DFT results

a free-standing (101) slab of polar orthorhombic (Pca21) HfO2 with 8 cation layers (Ps along c, 2 × (F⁻ adsorbed on the + face, F replacing O on the − face) per cell of area 36 Å²) was studied in HSE06 on r²SCAN+rVV10 geometries (remark: not checked against measurements; includes the effect of the field from its faces' net charge; it may have no barrier to the lower form; only metastable), where its surface excess energy per unit area, averaged over the top and bottom surfaces and referenced to the crystal and free HF and H2O at 0 K equals 0.820 J/m2, its relative energy ΔE with the bulk m-phase (P21/c) and isolated HF and H2O at 0 K as reference states equals 305.4 meV per cation and its E(modified film + released H2O) − E(bare film + consumed HF), per pair of charges added to the faces equals -2.505 eV. an isolated slab with 6 metal-atom layers built from bulk P42/nmc Hf0.5Zr0.5O2 in the (001) orientation (indices based on a 3.6 × 3.6 × 5.2 Å unit cell, alternating Hf/Zr layers, 1 substitution(s) of 2 Cl for one O per 26 Å² on each side) was studied in LDA on r²SCAN+rVV10 geometries (remark: not checked against measurements; the film left that phase as it relaxed, and what it became depends on the search), where its surface excess energy per unit area, averaged over the top and bottom surfaces and referenced to the crystal and free HCl and H2O at 0 K equals 0.493 J/m2, its relative energy ΔE with the bulk m-phase (P21/c) and isolated HCl and H2O at 0 K as reference states equals 215.9 meV per cation, its total-energy change per oxygen atom of the bare film replaced by 2 Cl, with uptake of HCl and release of H2O (exothermic if negative) equals -1.938 eV and its magnitude of the vacuum-level offset between the two faces equals 0.00 eV. a freestanding (111)-oriented cubic Fm-3m ZrO2 thin film with a thickness of 5 cation layers (H2O coverage of 4 per 45 Å² on each side) was studied in one-shot HSE06 on r²SCAN+rVV10 orbitals and geometries (remark: not checked against measurements; the film left that phase as it relaxed, and what it became depends on the search), where its slab energy in excess of the bulk crystal and free H2O at 0 K, divided by the total area of both surfaces equals -0.471 J/m2 and its relative energy (references: bulk monoclinic P21/c and free H2O, 0 K) equals 42.9 meV per cation. Within r²SCAN on r²SCAN+rVV10 geometries, a free-standing (0001) film of 6 cation layers cut from wurtzite (P63mc) AlN (2×2 cell, with 4 × (OH⁻ added on the positive face and H⁺ added on the negative face) per 33 Å² cell) (remark: not checked against measurements; unsure, as the film's gap is nearly or fully closed in r2SCAN+rVV10; includes the effect of the field from its faces' net charge) is found to have a slab energy in excess of the bulk crystal and free H2O at 0 K, divided by the total area of both surfaces of -0.291 J/m2, an energy relative to bulk wurtzite (P63mc) and isolated H2O at 0 K of -50.5 meV per cation and an adsorption energy ΔE_ads of H2O on the bare slab, normalized per pair of surface charges added (negative if stabilizing) of -4.287 eV.